DFT results

compound, symmetry, case, theory, remark, result
luzonite Ga3AlAs4, -, "point defect Ca_{Ga}, ordered phase of the alloy, optimal growth conditions for incorporation, chemical potentials of -2.56 eV (Ca) and -0.87 eV (Ga) relative to their elemental references", r2SCAN with HSE06 band edges, the defect may not keep this charge in a larger cell; not checked against measurements, formation energy with Fermi level at valence band top (charge +1) 3.04 eV
Al7 B1 N8, "Cm, #8", "point defect Y_{Al}, ordered alloy, 4b site with 4 N nearest neighbors at an average distance of 1.90 Å, under the growth conditions most favorable for the defect, Δμ_Y = -1.6 eV and Δμ_Al = -0.94 eV relative to the elemental phases", r2SCAN with HSE06 band edges, the host itself is unstable; the chemical potentials are unsure; not converged with the cell's size; not checked against measurements, formation energy with Fermi level at valence band top (charge 0) 1.90 eV; formation energy with Fermi level in mid gap 1.90 eV
Al3 As4 In1, "P-43m, #215", "point defect Re_{Al}, ordered phase of the alloy, optimal growth conditions for incorporation, chemical potentials of 0 eV (Re) and -1.09 eV (Al) relative to their elemental references", r2SCAN with HSE06 band edges, not checked against measurements, formation energy with Fermi level at valence band top (charge -3) 9.65 eV; formation energy with Fermi level in mid gap 2.84 eV
normal spinel MgAl2O4, -, "point defect Nb_{Al}, growth conditions chosen to minimise the dopant's formation energy, chemical potentials of -0.4 eV (Nb) and -2.16 eV (Al) referenced to the elements", r2SCAN with HSE06 band edges, not checked against measurements, formation energy with Fermi level at valence band top (charge +2) -5.67 eV; formation energy with Fermi level at valence band top (charge +1) -2.23 eV; formation energy with Fermi level at valence band top (charge 0) 2.37 eV; formation energy with Fermi level at valence band top (charge -1) 8.12 eV; formation energy with Fermi level at valence band top (charge -2) 16.11 eV; formation energy with Fermi level in mid gap 1.36 eV